- Pd2RuPtSi8 in Pmm2: DFT-PBE cell volume per atom 16 A^3/atom
- TiO2(B) in C2/m, -1.5% biaxial strain in the (001) plane: GFN1-xTB (tight binding) (remark: doubtful) average electron effective mass 2.27 m₀ [measured: unstrained TiO2 (anatase, I41/amd): electron mass = 1 m_e (smallest effective mass, slightly oxygen-deficient)]